DFT results

At the r²SCAN+U level, Ba4MgU3O12 (barium magnesium uranium oxide) (C2/m, #12) shows a convex hull distance ΔE_hull of 18 meV per atom and a ρ_calc of 7.55 g cm⁻³.

According to r²SCAN+U, K3BiNi2O6 (potassium bismuth nickel oxide) (C2/m, #12) has a convex hull distance ΔE_hull of 4 meV per atom, a ρ_calc of 5.60 g cm⁻³ and an E_form (SOC) of -1.375 eV per atom.